Calculated properties

- reaction SiCl4(g) + SiH2Cl2(g) → SiHCl2SiCl3(g) + HCl(g): transition-state theory with Eckart tunneling on r²SCAN-D4//ωB97X-D3(BJ) (remark: not checked against measurements) log10 of the rate constant in cm³ molecule⁻¹ s⁻¹ (100 °C, high-pressure limit) -49.6, log10 of the rate constant in cm³ molecule⁻¹ s⁻¹ (200 °C, high-pressure limit) -42.1, log10 of the rate constant in cm³ molecule⁻¹ s⁻¹ (300 °C, high-pressure limit) -37.1, log10 of the rate constant in cm³ molecule⁻¹ s⁻¹ (400 °C, high-pressure limit) -33.6
- reaction SiH(CH3)3(g) + Si2H6(g) → CH3Si(CH3)2SiH3(g) + SiH4(g): transition-state theory with Eckart tunneling on r²SCAN-D4//ωB97X-D3(BJ) (remark: not checked against measurements) log10 of the rate constant in cm³ molecule⁻¹ s⁻¹ (100 °C, high-pressure limit) -50.0, log10 of the rate constant in cm³ molecule⁻¹ s⁻¹ (200 °C, high-pressure limit) -42.5, log10 of the rate constant in cm³ molecule⁻¹ s⁻¹ (300 °C, high-pressure limit) -37.6, log10 of the rate constant in cm³ molecule⁻¹ s⁻¹ (400 °C, high-pressure limit) -34.1
- gas-phase silylation Ni(CH2CHCH2)Cp + SiH4 → Ni(CH2CHCH2)(SiH3) + CpH: transition-state theory with Eckart tunneling on ωB97M-V//ωB97X-D3(BJ) (remark: not checked against measurements; part of the path wasn't followed, so the barrier may be higher) log10 of the rate constant in cm³ molecule⁻¹ s⁻¹ (100 °C, high-pressure limit) -30.6, log10 of the rate constant in cm³ molecule⁻¹ s⁻¹ (200 °C, high-pressure limit) -26.9, log10 of the rate constant in cm³ molecule⁻¹ s⁻¹ (300 °C, high-pressure limit) -24.4, log10 of the rate constant in cm³ molecule⁻¹ s⁻¹ (400 °C, high-pressure limit) -22.7
- homogeneous gas reaction SiBr4 + H → SiBr3 + HBr (abstraction by H): transition-state theory with Eckart tunneling on PBE0-D3(BJ)//ωB97X-D3(BJ) log10 of the rate constant in cm³ molecule⁻¹ s⁻¹ (100 °C, high-pressure limit) -14.1, log10 of the rate constant in cm³ molecule⁻¹ s⁻¹ (200 °C, high-pressure limit) -13.2, log10 of the rate constant in cm³ molecule⁻¹ s⁻¹ (300 °C, high-pressure limit) -12.6, log10 of the rate constant in cm³ molecule⁻¹ s⁻¹ (400 °C, high-pressure limit) -12.1
- the gas-phase abstraction SnCl2 + H → SnCl + HCl: transition-state theory with Eckart tunneling on PW6B95-D3(BJ)//ωB97X-D3(BJ) (remark: overstated, as the saddle lies below the reactants) log10 of the rate constant in cm³ molecule⁻¹ s⁻¹ (100 °C, high-pressure limit) -9.0, log10 of the rate constant in cm³ molecule⁻¹ s⁻¹ (200 °C, high-pressure limit) -9.3, log10 of the rate constant in cm³ molecule⁻¹ s⁻¹ (300 °C, high-pressure limit) -9.4, log10 of the rate constant in cm³ molecule⁻¹ s⁻¹ (400 °C, high-pressure limit) -9.5
- gas-phase oxidative addition of HI to Ni(PF3)3 to form NiHI(PF3)3: transition-state theory with Eckart tunneling on r²SCAN-D4//ωB97X-D3(BJ) (remark: the same calculation in ωB97M-V missed its lab check on rates; in ωB97M-V at 300 °C it's limited by collisions, so only an upper bound; overstated, as the saddle lies below the reactants; may be far slower at low pressure) log10 of the rate constant in cm³ molecule⁻¹ s⁻¹ (100 °C, high-pressure limit) -9.6, log10 of the rate constant in cm³ molecule⁻¹ s⁻¹ (200 °C, high-pressure limit) -9.6, log10 of the rate constant in cm³ molecule⁻¹ s⁻¹ (300 °C, high-pressure limit) -9.5, log10 of the rate constant in cm³ molecule⁻¹ s⁻¹ (400 °C, high-pressure limit) -9.5
- gas-phase reaction MoO2Br2 + Si(OH)2(OSiH3)2 → MoO(OSi(OH)(OSiH3)2)(OH)Br2, second reactant: a molecular model of a geminal silanol; surface modeled: silica: transition-state theory with Eckart tunneling on PW6B95-D3(BJ)//ωB97X-D3(BJ) (remark: not checked against measurements) log10 of the rate constant in cm³ molecule⁻¹ s⁻¹ (100 °C, high-pressure limit) -24.2, log10 of the rate constant in cm³ molecule⁻¹ s⁻¹ (200 °C, high-pressure limit) -22.9, log10 of the rate constant in cm³ molecule⁻¹ s⁻¹ (300 °C, high-pressure limit) -22.0, log10 of the rate constant in cm³ molecule⁻¹ s⁻¹ (400 °C, high-pressure limit) -21.3
- gas-phase silylation TiCpCl3 + SiH4 → Ti(SiH3)Cl3 + CpH: transition-state theory with Eckart tunneling on ωB97M-V//ωB97X-D3(BJ) (remark: not checked against measurements) log10 of the rate constant in cm³ molecule⁻¹ s⁻¹ (100 °C, high-pressure limit) -52.1, log10 of the rate constant in cm³ molecule⁻¹ s⁻¹ (200 °C, high-pressure limit) -44.0, log10 of the rate constant in cm³ molecule⁻¹ s⁻¹ (300 °C, high-pressure limit) -38.7, log10 of the rate constant in cm³ molecule⁻¹ s⁻¹ (400 °C, high-pressure limit) -35.0
- the gas-phase silylation InF3 + SiH4 → In(SiH3)F2 + HF: transition-state theory with Eckart tunneling on PW6B95-D3(BJ)//ωB97X-D3(BJ) (remark: not checked against measurements) log10 of the rate constant in cm³ molecule⁻¹ s⁻¹ (100 °C, high-pressure limit) -23.6, log10 of the rate constant in cm³ molecule⁻¹ s⁻¹ (200 °C, high-pressure limit) -21.2, log10 of the rate constant in cm³ molecule⁻¹ s⁻¹ (300 °C, high-pressure limit) -19.6, log10 of the rate constant in cm³ molecule⁻¹ s⁻¹ (400 °C, high-pressure limit) -18.5
- gas-phase ligand exchange between IrF6 and BCl3 to form IrClF5 and BCl2F: transition-state theory with Eckart tunneling on r²SCAN-D4//ωB97X-D3(BJ) (remark: not checked against measurements; strong spin-orbit coupling is left out) log10 of the rate constant in cm³ molecule⁻¹ s⁻¹ (100 °C, high-pressure limit) -29.1, log10 of the rate constant in cm³ molecule⁻¹ s⁻¹ (200 °C, high-pressure limit) -25.9, log10 of the rate constant in cm³ molecule⁻¹ s⁻¹ (300 °C, high-pressure limit) -23.7, log10 of the rate constant in cm³ molecule⁻¹ s⁻¹ (400 °C, high-pressure limit) -22.2
- gas-phase reaction Hf(CH3)2Cp2 + cyclo[CH2SiH2CH2SiH2] → Hf(CH2SiH2CH2SiH2(cyclo[CHCHCHCHCH]))(CH3)2Cp, second reactant: a molecular model of a carbosilane ring of two Si; surface modeled: a low-k organosilicate: transition-state theory with Eckart tunneling on ωB97M-V//ωB97X-D3(BJ) (remark: not checked against measurements; another of the model's groups binds in the highest saddle, which may lie too low; part of the path wasn't followed, so the barrier may be higher) log10 of the rate constant in cm³ molecule⁻¹ s⁻¹ (100 °C, high-pressure limit) -45.9, log10 of the rate constant in cm³ molecule⁻¹ s⁻¹ (200 °C, high-pressure limit) -39.6, log10 of the rate constant in cm³ molecule⁻¹ s⁻¹ (300 °C, high-pressure limit) -35.4, log10 of the rate constant in cm³ molecule⁻¹ s⁻¹ (400 °C, high-pressure limit) -32.5
- the gas-phase silylation NbBr5 + SiH4 → Nb(SiH3)Br4 + HBr: transition-state theory with Eckart tunneling on ωB97M-V//ωB97X-D3(BJ) (remark: not checked against measurements) log10 of the rate constant in cm³ molecule⁻¹ s⁻¹ (100 °C, high-pressure limit) -28.9, log10 of the rate constant in cm³ molecule⁻¹ s⁻¹ (200 °C, high-pressure limit) -25.5, log10 of the rate constant in cm³ molecule⁻¹ s⁻¹ (300 °C, high-pressure limit) -23.3, log10 of the rate constant in cm³ molecule⁻¹ s⁻¹ (400 °C, high-pressure limit) -21.7